DFT results

Si(110) with a single hydrogen atom chemisorbed on each first-layer silicon atom, etch step (*Si)(*SiH)SiF2 + HF(g) + H2O(g) → (*Si)SiF3 + *SiH2 + H2O(g) (HF breaking the Si-Si chain bond, with H2O as the proton's relay; once the site has reacted with 1 HF), 1.25 nm² surface cell
functional: r2SCAN+rVV10
remark: not checked against measurements
total adsorption energy of the two co-adsorbed reactants (negative for exothermic adsorption): -0.84 eV
ΔE (separated reactants → separated products): -0.77 eV
ΔEr for the most favorable site identified (isolated reactants → isolated products): -0.92 eV
reaction energy from separated reactants to adsorbed products: -1.01 eV
energy required to desorb the volatile reaction product: 0.24 eV

α-quartz SiO2(10-10) with 7.6 vicinal silanols per nm², etch step (*O)3Si(OH) + HF(g) + NH3(g) → (*O)2SiF(OH) + *OH + NH3(g) (HF breaking the Si-O back bond, with NH3 as the proton's relay), 1.31 nm² cell
functional: rev-vdW-DF2//r2SCAN+rVV10
remark: not checked against measurements
total adsorption energy of the two co-adsorbed reactants (negative for exothermic adsorption): -1.35 eV
ΔE (separated reactants → separated products): 0.53 eV
ΔEr for the most favorable site identified (isolated reactants → isolated products): -0.36 eV
reaction energy from separated reactants to adsorbed products: 0.03 eV

hydrogen-passivated Si0.5Ge0.5(100)-2×1 surface with a single H bonded to every dimer atom, etch step (*Ge)(*GeH)(*Si)SiF + HF(g) + H2O(g) → (*Ge)(*GeH)SiF2 + *SiH + H2O(g) (HF breaking the Si-Si back bond, with H2O as the proton's relay), initial coordination shell of Si: F at 1.61 Å, Si at 2.36 Å, two Ge at 2.40 and 2.46 Å, rupture of the 2.36 Å bond, supercell area 1.22 nm²
functional: HSE06-D3(BJ)//r2SCAN+rVV10 with a ωB97M-V cluster correction
remark: not checked against measurements; one random arrangement of the alloy
total adsorption energy of the two co-adsorbed reactants (negative for exothermic adsorption): -0.82 eV
ΔE (separated reactants → separated products): -0.98 eV
reaction energy from separated reactants to adsorbed products: -1.31 eV
energy required to desorb the volatile reaction product: 0.33 eV

β-Si3N4(0001) surface with 6.0 NH2 groups and 6.0 NH groups per nm², etch step (*N)2(*NH)Si(SH) + HF(g) + H2O(g) → (*N)2(*NH)SiF + H2O(g) + H2S(g) (HF replacing SH, with H2O as the proton's relay), 1.50 nm² surface cell
functional: HSE06-D3(BJ)//r2SCAN+rVV10
remark: not checked against measurements; a lower adsorbed state, with the proton already passed, may exist
total adsorption energy of the two co-adsorbed reactants (negative for exothermic adsorption): -1.06 eV